First-principles data

Ta₄NbVC₃ (P3m1) by MACE-MPA-0 (machine-learned potential) -> Hill-averaged shear modulus GH 105.8 GPa, Young's modulus (Voigt–Reuss–Hill average) 279.5 GPa, second-order elastic constant C11 449.4 GPa, second-order elastic constant C12 160.0 GPa, second-order elastic constant C13 168.5 GPa, second-order elastic constant C33 452.9 GPa
LaAlTa₂O₈ (P2/m) by MACE-MPA-0 (machine-learned potential) -> Hill-averaged shear modulus GH 73.21 GPa, Young's modulus (Voigt–Reuss–Hill average) 192.1 GPa, ν (Hill average) 0.312, longitudinal wave speed cL in a polycrystal 6.084 km s⁻¹, polycrystalline shear wave velocity 3.180 km s⁻¹, Debye temperature from elastic wave velocities 455.9 K
BaGeS₂ (Pm) by PET-MAD-S 1.6 (machine-learned potential) -> Hill-averaged shear modulus GH 22.62 GPa, Young's modulus (Voigt–Reuss–Hill average) 57.63 GPa, ν (Hill average) 0.274, longitudinal wave speed cL in a polycrystal 4.119 km s⁻¹, polycrystalline shear wave velocity 2.299 km s⁻¹, Debye temperature from elastic wave velocities 255.3 K
Hg₃STe₂ (Cc) by DFT-PBEsol -> Hill-averaged shear modulus GH 14.29 GPa, Young's modulus (Voigt–Reuss–Hill average) 38.89 GPa, frequency of the highest optical mode at Γ in the computed cell 246.3 cm-1, ν (Hill average) 0.361, longitudinal wave speed cL in a polycrystal 2.885 km s⁻¹, polycrystalline shear wave velocity 1.345 km s⁻¹
Sr₄Mg₄Si₃Ge (Pm) by PET-OMAD-S (machine-learned potential) -> Hill-averaged shear modulus GH 32.74 GPa, Young's modulus (Voigt–Reuss–Hill average) 78.10 GPa, frequency of the highest optical mode at Γ in the computed cell 268.8 cm-1, mixing energy relative to SrMgSi and SrMgGe in the Pnma structure -0.265 meV per atom, ν (Hill average) 0.193, longitudinal wave speed cL in a polycrystal 5.047 km s⁻¹
TiAg2Au (I4/mmm) by EAM (force field) -> Hill-averaged shear modulus GH 30.36 GPa, Young's modulus (Voigt–Reuss–Hill average) 84.21 GPa, second-order elastic constant C11 151.5 GPa, second-order elastic constant C12 129.9 GPa, second-order elastic constant C13 107.5 GPa, second-order elastic constant C33 137.2 GPa
Fr₂MoAgI₆ (Fm-3m) by optPBE-vdW -> Hill-averaged shear modulus GH 8.38 GPa, Young's modulus (Voigt–Reuss–Hill average) 22.21 GPa, second-order elastic constant C11 31.21 GPa, second-order elastic constant C12 16.32 GPa, second-order elastic constant C44 9.06 GPa, largest local magnetic moment (spin contribution) 2.455 μB
Mg₄MnRu₃Al₄ (Immm) by MACE-MPA-0 (machine-learned potential) -> Hill-averaged shear modulus GH 42.91 GPa, Young's modulus (Voigt–Reuss–Hill average) 109.2 GPa, frequency of the highest optical mode at Γ in the computed cell 350.0 cm-1, mixing energy relative to MgRuAl and MgMnAl in the Pmmm structure -10.79 meV per atom, ν (Hill average) 0.272, longitudinal wave speed cL in a polycrystal 5.735 km s⁻¹
Rb₂NaIrO₆ (Fm-3m) by SevenNet-0 (machine-learned potential) -> Hill-averaged shear modulus GH 17.31 GPa, Young's modulus (Voigt–Reuss–Hill average) 45.14 GPa, second-order elastic constant C11 61.37 GPa, second-order elastic constant C12 26.89 GPa, second-order elastic constant C44 17.36 GPa, ν (Hill average) 0.304
Ru2Cu3 (I4/mmm) by MACE-MPA-0 (machine-learned potential) -> Hill-averaged shear modulus GH 58.09 GPa, Young's modulus (Voigt–Reuss–Hill average) 157.4 GPa, second-order elastic constant C11 252.3 GPa, second-order elastic constant C12 162.9 GPa, second-order elastic constant C13 148.7 GPa, second-order elastic constant C33 214.2 GPa
GeSi3O8 (C2/m) by PET-OMAD-S (machine-learned potential) -> Hill-averaged shear modulus GH 188.7 GPa, Young's modulus (Voigt–Reuss–Hill average) 458.7 GPa, ν (Hill average) 0.215, longitudinal wave speed cL in a polycrystal 10.42 km s⁻¹, polycrystalline shear wave velocity 6.277 km s⁻¹, Debye temperature from elastic wave velocities 1024 K
LiSr₂BiO (P4/mmm) by SG4 -> Hill-averaged shear modulus GH 36.92 GPa, Young's modulus (Voigt–Reuss–Hill average) 88.06 GPa, second-order elastic constant C11 101.0 GPa, second-order elastic constant C12 21.02 GPa, second-order elastic constant C13 29.48 GPa, second-order elastic constant C33 70.81 GPa
ordered CaGa₀.₅Al₀.₅ (Cmcm) by PET-OMAD-S (machine-learned potential) -> Hill-averaged shear modulus GH 27.60 GPa, Young's modulus (Voigt–Reuss–Hill average) 67.65 GPa, ν (Hill average) 0.225, longitudinal wave speed cL in a polycrystal 5.050 km s⁻¹, polycrystalline shear wave velocity 3.007 km s⁻¹, Debye temperature from elastic wave velocities 343.3 K
BeHgZn₃S₃Te₂ (Cm) by MACE-MPA-0+D3(BJ) (machine-learned potential) -> Hill-averaged shear modulus GH 22.87 GPa, Young's modulus (Voigt–Reuss–Hill average) 60.98 GPa, ν (Hill average) 0.333, longitudinal wave speed cL in a polycrystal 4.033 km s⁻¹, polycrystalline shear wave velocity 2.017 km s⁻¹, Debye temperature from elastic wave velocities 239.1 K
PdMnO₂ (R-3m) by DFT-PBEsol (remark: doubtful) -> Hill-averaged shear modulus GH 75.28 GPa, Young's modulus (Voigt–Reuss–Hill average) 200.3 GPa, second-order elastic constant C11 270.7 GPa, second-order elastic constant C12 112.9 GPa, second-order elastic constant C13 144.9 GPa, second-order elastic constant C33 513.4 GPa
HfNb₂TaC₄ (P2/m) by PET-OMat-S (machine-learned potential) -> Hill-averaged shear modulus GH 174.3 GPa, Young's modulus (Voigt–Reuss–Hill average) 432.4 GPa, ν (Hill average) 0.240, longitudinal wave speed cL in a polycrystal 6.934 km s⁻¹, polycrystalline shear wave velocity 4.055 km s⁻¹, Debye temperature from elastic wave velocities 591.1 K
HfHgCu₄ (F-43m) by MACE-MPA-0 (machine-learned potential) -> Hill-averaged shear modulus GH 55.24 GPa, Young's modulus (Voigt–Reuss–Hill average) 145.3 GPa, second-order elastic constant C11 190.3 GPa, second-order elastic constant C12 100.9 GPa, second-order elastic constant C44 63.62 GPa, ν (Hill average) 0.315
SrMgAg₅ (I-4m2) by PET-MAD-S 1.6 (machine-learned potential) -> Hill-averaged shear modulus GH 24.67 GPa, Young's modulus (Voigt–Reuss–Hill average) 65.08 GPa, second-order elastic constant C11 94.34 GPa, second-order elastic constant C12 53.73 GPa, second-order elastic constant C13 32.42 GPa, second-order elastic constant C33 112.8 GPa
GeHfO₃ (P2₁/m) by DFT-r2SCAN -> Hill-averaged shear modulus GH 53.25 GPa, Young's modulus (Voigt–Reuss–Hill average) 135.0 GPa, ν (Hill average) 0.268, longitudinal wave speed cL in a polycrystal 4.756 km s⁻¹, polycrystalline shear wave velocity 2.679 km s⁻¹
BaLaNi₂Ru₂Ge₄ (C222) by MACE-MPA-0 (machine-learned potential) -> Hill-averaged shear modulus GH 32.40 GPa, Young's modulus (Voigt–Reuss–Hill average) 83.23 GPa, ν (Hill average) 0.284, longitudinal wave speed cL in a polycrystal 3.792 km s⁻¹, polycrystalline shear wave velocity 2.082 km s⁻¹, Debye temperature from elastic wave velocities 255.9 K
ordered Lu₂Te₀.₅S₂.₅ (Pm) by PET-MAD-S 1.6 (machine-learned potential) -> Hill-averaged shear modulus GH 27.54 GPa, Young's modulus (Voigt–Reuss–Hill average) 70.08 GPa, frequency of the highest optical mode at Γ in the computed cell 314.4 cm-1, mixing energy relative to Lu₂Te₃ and Lu₂S₃ in the P21/m structure 10.49 meV per atom, ν (Hill average) 0.272, longitudinal wave speed cL in a polycrystal 3.678 km s⁻¹
Na₂AgRhCl₆ (R3) by DFT-PBEsol -> Hill-averaged shear modulus GH 7.23 GPa, Young's modulus (Voigt–Reuss–Hill average) 19.03 GPa, second-order elastic constant C11 38.37 GPa, second-order elastic constant C12 21.01 GPa, second-order elastic constant C13 8.92 GPa
RbK₂InCl₄ (P2/m) by PET-OMat-S (machine-learned potential) -> Hill-averaged shear modulus GH 8.29 GPa, Young's modulus (Voigt–Reuss–Hill average) 21.39 GPa, ν (Hill average) 0.291, longitudinal wave speed cL in a polycrystal 3.312 km s⁻¹, polycrystalline shear wave velocity 1.800 km s⁻¹, Debye temperature from elastic wave velocities 184.3 K
HfZr₂Cu (P4/mmm) by PET-OMat-S (machine-learned potential) -> Hill-averaged shear modulus GH 49.93 GPa, Young's modulus (Voigt–Reuss–Hill average) 129.2 GPa, second-order elastic constant C11 170.8 GPa, second-order elastic constant C12 64.90 GPa, second-order elastic constant C13 81.81 GPa, second-order elastic constant C33 142.9 GPa